First-principles data

HfZrSn2S8 (space group C2/m), +1% uniaxial strain along [010]; r²SCAN; distance from Zr to its farthest first-shell neighbor 2.616 Å; strain averaged over the two transverse directions -0.236 %
Ge₂Ga₂Te₅ (space group P3̄m1); LDA+SOC; D(E) averaged from about 0.2 eV below to about 0.2 eV above EF 0.397 states/eV per atom
HfSiN₂O (space group Cm); SCAN; me* 0.95 m₀
Ta₂CrC₃ (space group C2/m); PBE; D(E) averaged from about 0.4 eV below to about 0.4 eV above EF 0.289 states/eV per atom; spin polarization around the Fermi energy -6.89 %; maximum site-projected spin moment 2.389 μ_B